Compound  System  Theory  Remark  Core-level C 1s binding-energy shift (relative to C bonded to H and 2 C in gaseous Hacac, after adding the adsorbate-free surface's work function) [eV]
bare CoSi2(111), ending in a Si-Co-Si trilayer  C atom (bonded to H and 2 C, and to Si of the surface) of intact adsorbed acetylacetone (enol), coverage 0.91 per nm²  RPBE ΔSCF on r2SCAN+rVV10 geometries  not checked against measurements  -0.54